DFT results

## orthorhombic TiGeO4 (Cmmm, no. 65)
HSE06 results
remark: doubtful: it includes the strain energy of another functional's geometry
ΔE (vs. I-4m2 phase): -26.96 meV per atom

## tetragonal MoPtNi2 (I4/mmm, no. 139)
HSE06 results
remark: doubtful: it includes the strain energy of another functional's geometry
ΔE (vs. I-4m2 phase): 59.46 meV per atom